Calculated properties

Ag3Mn2Br8 (silver manganese bromide) [C2/m] by r2SCAN+U+rVV10 → mean Bader basin volume (Ag) 19.2 Å³, mean Bader basin volume (Mn) 14.8 Å³, mean Bader basin volume (Br) 34.9 Å³
Zr2TiNi4As4 (zirconium titanium nickel arsenide) [Pm] by r2SCAN meta-GGA → mean Bader basin volume (Zr) 13.5 Å³, mean Bader basin volume (Ti) 10.6 Å³, mean Bader basin volume (Ni) 13.0 Å³, mean Bader basin volume (As) 20.6 Å³
Ba2Ga3Al4Ge (barium gallium aluminum germanide) [P-4m2] by r2SCAN meta-GGA → mean Bader basin volume (Ba) 26.1 Å³, mean Bader basin volume (Ga) 28.4 Å³, mean Bader basin volume (Al) 15.3 Å³, mean Bader basin volume (Ge) 28.9 Å³
C12H13B2N [P-1] by r2SCAN+rVV10 → mean Bader basin volume (C) 10.3 Å³, mean Bader basin volume (H) 8.2 Å³, mean Bader basin volume (B) 3.4 Å³, mean Bader basin volume (N) 10.6 Å³
In3Cr2Br9 [P3m1] by r2SCAN+U+rVV10 → mean Bader basin volume (In) 31.3 Å³, mean Bader basin volume (Cr) 9.9 Å³, mean Bader basin volume (Br) 32.8 Å³
TmPtIn intermetallic [P-62m] by r2SCAN meta-GGA → mean Bader basin volume (Tm) 15.4 Å³, mean Bader basin volume (Pt) 26.9 Å³, mean Bader basin volume (In) 20.6 Å³
Mg3Pd2Zn4 intermetallic [C2/m] by r2SCAN meta-GGA → mean Bader basin volume (Mg) 6.5 Å³, mean Bader basin volume (Pd) 25.4 Å³, mean Bader basin volume (Zn) 18.8 Å³
Hf3ZrZn4 [P4/mmm] by r2SCAN meta-GGA → mean Bader basin volume (Hf) 16.7 Å³, mean Bader basin volume (Zr) 16.8 Å³, mean Bader basin volume (Zn) 18.9 Å³
La2I5Cl [Pm] by r2SCAN+rVV10 → mean Bader basin volume (La) 22.1 Å³, mean Bader basin volume (I) 43.4 Å³, mean Bader basin volume (Cl) 28.9 Å³
Ca2IrZn intermetallic [Amm2] by r2SCAN meta-GGA → mean Bader basin volume (Ca) 15.3 Å³, mean Bader basin volume (Ir) 38.1 Å³, mean Bader basin volume (Zn) 26.6 Å³
K2MgS2 [Ibam] by r2SCAN+rVV10 → mean Bader basin volume (K) 22.6 Å³, mean Bader basin volume (Mg) 6.0 Å³, mean Bader basin volume (S) 42.2 Å³
TiPdCuSn [F-43m] by r2SCAN meta-GGA → mean Bader basin volume (Ti) 10.7 Å³, mean Bader basin volume (Pd) 19.3 Å³, mean Bader basin volume (Cu) 14.6 Å³, mean Bader basin volume (Sn) 18.8 Å³